{"compound": "Ge(110) with a monolayer of F (one on each outermost Ge atom)", "system": "etch step (*Ge)(*GeF)2GeF + HF(g) → (*GeF)2GeF2 + *GeH (HF breaking the Ge-Ge back bond), 1.36 nm² supercell", "method": "transition-state theory on HSE06-D3(BJ)//r2SCAN+rVV10", "remark": "r2SCAN+rVV10 missed its lab check on barriers", "log10 of the rate of crossing the barrier in s⁻¹ (from the gas at 1 Torr, per free site, 25 °C)": -17.3, "log10 of the rate of crossing the barrier in s⁻¹ (from the gas at 1 Torr, per free site, 250 °C)": -8.5, "log10 of the rate of crossing the barrier in s⁻¹ (from the gas at 1 Torr, per free site, 600 °C)": -3.7, "log10 of the rate constant of crossing the barrier in s⁻¹ (from the adsorbed state, 25 °C)": -11.5, "log10 of the rate constant of crossing the barrier in s⁻¹ (from the adsorbed state, 250 °C)": -1.0}